Computed values

crystal	space group	case	method	calculated energy gap [eV]	experiment
ZrAu2Ga	Fm-3m	-	WC	0.0	-
Ag2SiSSe2	Cmc21	-	HSE06	1.8	-
CsKZn2As2	P-3m1	(11-20)-oriented surface, t_film = 10.5 Å	PBEsol	0.9	-
GaS	C2/m	-	HSE06+D3(BJ)	2.7	GaS (P63/mmc): band gap = 2.5 eV
Rh3GeBi2	Cmc21	-	MS-PBEl	0.0	-
ZrTiAg	-	(101) film, about 10 Å thick, with zinc in place of the outermost silver	HSE06	0.0	-
CsHgInCl6	P312	-	HSE06	4.2	-
TiV6Mn2	C2/m	(100)-oriented surface, t_film = 8.8 Å	r2SCAN	0.0	-
BaAuZnIn	R3m	(11-20) surface, 11.4 Å film	PBEsol	0.0	-
LiBaSr3B3N6	R-3m	-	HSE12s	3.4	-
InSb	-	(110) film, about 8 Å thick, with arsenic in place of the outermost antimony	r2SCAN	0.0	-
Pt2Ag3	I4/mmm	-	HSE06	0.0	-
Cd3SSeTe	Cc	-	r2SCAN+D4	1.2	-
PtAu	Cmmm	-	EV93	0.0	Au0.5Pt0.5 (alloy): band gap = 0 eV (metallic, no gap)
La4RhPd	P4/mcc	(101) surface, 7.1 Å film	HSEsol	0.0	-
Ag5Cu2	C2/m	(100)-oriented surface, t_film = 14.2 Å	r2SCAN+D4	0.0	-